Computed values

With HSE06, we obtain for tetragonal Hf3RuGa2 (space group P4/mmm) a DOS near EF (about ±0.2 eV) of 0.522 states/eV per atom.

With HSE06, we obtain for Mg4LaY (space group F-43m) a lowest q = 0 optical phonon frequency ν_opt (minus sign if imaginary) of 74.19 1/cm.

With r²SCAN, we obtain for hexagonal MgPdO3 (space group P6322) a lowest q = 0 optical phonon frequency ν_opt (minus sign if imaginary) of 170.9 1/cm, an orientationally averaged electronic relative permittivity εr,∞ of 5.911 and a directionally averaged long-wavelength refractive index of 2.431.

With rVV10, we obtain for monoclinic TlGaSSe (space group C2/m) (+3% [100] uniaxial strain, lateral dimensions fixed) (remark: without LO-TO splitting) a maximum zone-center phonon frequency (no LO-TO splitting) of 265 1/cm.

With r2SCAN0, we obtain for tetragonal MgHgC4N4S4 (space group I-4) a calculated band-gap energy of 4.68 eV.

Calculations on orthorhombic CuGeO3 (space group Pmma) with HISS (remark: not the ground state) yield a magnetic moment per atom of 0.20 Bohr magnetons per atom.

With r²SCAN, we obtain for orthorhombic K2PtS2 (space group Cmc21) (4 GPa) an a-axis length of 3.575 Å, a b lattice parameter of 11.18 Å, a lattice constant c of 11.41 Å, a mass density of 4.913 g/cm3, an average nearest-neighbor distance of 2.635 Å and a smallest first-neighbour distance of potassium of 2.995 Å.

With r2SCAN+D3(BJ), we obtain for orthorhombic SrCaTi2O6 (space group Imm2) an orientationally averaged electronic relative permittivity εr,∞ of 5.577 and a directionally averaged long-wavelength refractive index of 2.361.

Calculations on PbClI (space group P3m1) with LDA yield a volume of 33.6 Å³/atom.

With PBEsol, we obtain for triclinic Cd2SnPbPSb3 (space group P1) (remark: without LO-TO splitting) a maximum zone-center phonon frequency (no LO-TO splitting) of 296 1/cm.

With rVV10, we obtain for hexagonal W3Se2Te4 (space group P-6m2) (-2.4% [0001] uniaxial strain) (remark: without LO-TO splitting) a maximum zone-center phonon frequency (no LO-TO splitting) of 273 1/cm.

With optB88-vdW, we obtain for cubic SrPt4Ag (space group F-43m) a DOS near EF (about ±0.2 eV) of 0.618 states/eV per atom.